Calculated properties

When tetragonal KO2 [I4/mmm] is calculated with DFT-r2SCAN, the O spin moment is 0.32 μ_B.

When tetragonal CsO2 [I4/mmm] is calculated with rVV10, the O spin moment is 0.32 μ_B.